When Pt5InAs (P4/mmm, No. 123) is calculated with r2SCAN, the E_f is -0.4 eV per atom.